Calculated properties

Within HSE06 hybrid DFT, orthorhombic V6MnCo (space group Cmmm) (under biaxial strain of +1.5% in the (010) plane) is found to have a DOS near E_F (about ±0.4 eV) of 0.664 states/eV per atom, a strain energy of 8.181 meV/atom and a mean in-plane stress σ_∥ (positive = tensile) of 6.966 GPa.
Within GGA-PBEsol, tetragonal CoPt2Ni3Si6 (space group P4mm) (uniaxial strain ∥ [110]: +1%, transverse dimensions constant) is found to have a DOS near E_F (about ±0.4 eV) of 0.302 states/eV per atom, a strain energy of 1.237 meV/atom and an axial stress under uniaxial loading (tensile positive) of 3.254 GPa.
Within GGA-PBEsol, orthorhombic NiCu8In5 (space group Amm2) is found to have a DOS near E_F (about ±0.4 eV) of 0.292 states/eV per atom.
monoclinic VAg5 (space group P2/m) (pressure: 3 GPa) was studied in GGA-PBEsol, where its DOS near E_F (about ±0.4 eV) equals 0.621 states/eV per atom and its maximum spin magnetic moment on a single atom equals 2.482 μB.
trigonal HfPt3S4Se4 (space group P3m1) (pressure: 1 GPa) was studied in rev-vdW-DF2, where its DOS near E_F (about ±0.4 eV) equals 0.222 states/eV per atom.
Within r2SCAN meta-GGA, Mn2Mg5Ga (space group Pbam) is found to have a DOS near E_F (about ±0.4 eV) of 0.474 states/eV per atom, a spin polarisation near the Fermi level of -29.91 % and a maximum spin magnetic moment on a single atom of 4.163 μB.
ZrTi4Se10 (space group P-3m1) (at 4 GPa) was studied in OFR2, where its DOS near E_F (about ±0.4 eV) equals 0.328 states/eV per atom.
BaCaCuZn4Ge3 (space group P-4m2) (+3% biaxial strain in the (001) plane) was studied in HSE06 hybrid DFT, where its DOS near E_F (about ±0.4 eV) equals 0.283 states/eV per atom, its strain energy equals 8.043 meV/atom and its mean in-plane stress σ_∥ (positive = tensile) equals 1.978 GPa.
Within r2SCAN+SOC, orthorhombic RhSn2 (space group Cmce) (uniaxially strained by -2% along [100]) (remark: doubtful: the average over energy may be far from the value at the Fermi level itself, and can even change the other way) is found to have a DOS near E_F (about ±0.4 eV) of 0.362 states/eV per atom.
Within MS2, orthorhombic CdPtSi (space group Pnma) (constrained to the MgPtSi lattice) is found to have a DOS near E_F (about ±0.4 eV) of 0.310 states/eV per atom.
trigonal Mn3Hg3S4Te2 (space group P3m1) (constrained to the Zn3Hg3S4Te2 lattice) was studied in r2SCAN meta-GGA, where its DOS near E_F (about ±0.4 eV) equals 0.096 states/eV per atom, its spin polarisation near the Fermi level equals -35.10 % and its maximum spin magnetic moment on a single atom equals 4.447 μB.
Within r2SCAN+rVV10, orthorhombic SrIrIn (space group Pnma) is found to have a DOS near E_F (about ±0.4 eV) of 0.443 states/eV per atom.
monoclinic BaGd2Te3 (space group C2/m) was studied in GGA-PBEsol, where its DOS near E_F (about ±0.4 eV) equals 2.306 states/eV per atom and its maximum spin magnetic moment on a single atom equals 6.915 μB.
Within DFT-LDA, trigonal Mg4Zn2STe5 (space group P3m1) (constrained to the Mg4Sn2STe5 lattice) is found to have a DOS near E_F (about ±0.4 eV) of 0.244 states/eV per atom.
trigonal La6TiNbBi10 (space group P-31m) was studied in N12, where its DOS near E_F (about ±0.4 eV) equals 0.701 states/eV per atom.
Within r2SCAN meta-GGA, cubic Mo4NiGaS8 (space group F-43m) (constrained to the Cr4NiGaS8 lattice) is found to have a DOS near E_F (about ±0.4 eV) of 0.457 states/eV per atom, a VRH shear modulus G of 42.61 GPa, a Hill Young's modulus E_H of 115.1 GPa, a second-order elastic constant C11 of 173.6 GPa, a second-order elastic constant C12 of 106.3 GPa and a second-order elastic constant C44 of 49.88 GPa.